Computed values

| Crystal | System | Theory | Remark | Result |
|---|---|---|---|---|
| reorganized amorphous Si3N4 network with fluorine and NH present | one impact of a neutral 50 eV Ar atom, incident along the normal, on a line that passes 0.33 Å from H 1.0 Å below the top and 0.78 Å from N 1.8 Å below the top, slab at 0 K, depths below the host's highest atom, negative above it | r2SCAN molecular dynamics | the slab is thin for this impact; one trajectory, not a mean; a learned potential made the glass | projectile depth at 0.8 fs -1.97 angstrom; projectile depth at 5 fs -1.32 angstrom; projectile depth at 9.2 fs -0.67 angstrom; projectile depth at 13.5 fs -0.02 angstrom; projectile depth at 16.9 fs 0.43 angstrom; projectile depth at 18.4 fs 0.61 angstrom |
| clean (110)-oriented tungsten surface | one impact of a neutral 50 eV Ar atom, incident at 75° from the normal, on a line that passes 1.83 Å from W at the top and 1.43 Å from W at the top, slab at 0 K, depths below the host's highest atom, negative above it | r2SCAN molecular dynamics | one trajectory, not a mean | projectile depth at 153.4 fs -4.41 angstrom |